crystal; system; method; remark; intensity-weighted band centre (harmonic) [cm-1]
adsorbate-free Ru(0001); band of the antisymmetric C-H stretch of CH3 bonded to N (2 modes per cell) at the reacting site after the step NMe2* → MeN=CH2* + H* (earlier: NMe2 is adsorbed alone), computational cell 1.0 nm² in area; PBEsol; "such values missed their lab check in r2SCAN+rVV10; the product may have lower forms"; 2943